Calculated properties

monoclinic HfO2 (P2_1/c, no. 14), Ba–vacancy defect pair (Ba_Hf–v_O), in its lowest form at each charge by DD-r2SCAN (remark: the supercell may bias an open shell's anisotropy; not checked against measurements) -> lowest principal value of the elastic dipole (positive if it expands the crystal) (charge -1, Fermi level at the valence band top) 7.5 eV, middle principal value of the elastic dipole (positive if it expands the crystal) (charge -1, Fermi level at the valence band top) 17.8 eV, highest principal value of the elastic dipole (positive if it expands the crystal) (charge -1, Fermi level at the valence band top) 24.7 eV
cuprite (Cu2O), Cl–N defect pair (Cl_O–N_O), in its lowest form at each charge by DD-r2SCAN (remark: not checked against measurements) -> lowest principal value of the elastic dipole (positive if it expands the crystal) (charge 0) 8.7 eV, middle principal value of the elastic dipole (positive if it expands the crystal) (charge 0) 9.8 eV, highest principal value of the elastic dipole (positive if it expands the crystal) (charge 0) 10.6 eV